GaAlAsSb in Pmm2, -2.4% biaxial strain in (001), no Poisson relaxation
functional: MACE-MPA-0 (machine-learned potential)
E_strain: 12.25 meV atom⁻¹
mean in-plane stress σ∥ (positive = tensile): -3.268 GPa

Ge3Si7 in R3m, ε_biax = -0.75% in the (0001) plane
functional: DFT (r2SCAN)
E_strain: 1.627 meV atom⁻¹
mean in-plane stress σ∥ (positive = tensile): -1.687 GPa

BaSr2Tl3S3Cl3 in Cm, ε_biax = -1% in the (001) plane
functional: DFT (r2SCAN)
E_strain: 1.007 meV atom⁻¹
mean in-plane stress σ∥ (positive = tensile): -0.500 GPa

D019 Fe3Ga in P6_3/mmc, ε_biax = +0.8% in the (10-10) plane
functional: hybrid DFT (HSE06)
remark: doubtful
E_strain: 1.263 meV atom⁻¹
mean in-plane stress σ∥ (positive = tensile): 1.634 GPa